Calculated properties

K3Sc(PO4)2 in P-3 by DFT (r2SCAN) -> strongest infrared line 955 cm-1, strongest infrared line's intensity 2812 km/mol, total infrared intensity 10633 km/mol, highest polar longitudinal frequency 1182 cm-1
orthorhombic CuGeO3 by PBEsol+U -> strongest infrared line 523 cm-1, strongest infrared line's intensity 639 km/mol, total infrared intensity 2480 km/mol, highest polar longitudinal frequency 833 cm-1